Computed values

| Compound | Space group | Case | Method | Result |
|---|---|---|---|---|
| TaCo2Ni | P4/mmm | double counting: fixed, kelvin: 600 | PBEsol+DMFT at 600 K with a fixed double counting, paramagnetic | paramagnet's gap by DMFT 0.0 eV; mass enhancement by DMFT 1.5; electronic heat capacity coefficient γ by DMFT, per formula unit 20.5 mJ/(mol K²); paramagnet's largest lasting local moment along one axis by DMFT 0.2 μB; largest instantaneous local moment along one axis by DMFT 1.43 μB |
| Sr2MnFeO6 | Fm-3m | double counting: following, kelvin: 600 | PBEsol+DMFT at 600 K, paramagnetic | paramagnet's gap by DMFT 0.0 eV; paramagnet's largest lasting local moment along one axis by DMFT 3.7 μB; largest instantaneous local moment along one axis by DMFT 3.86 μB |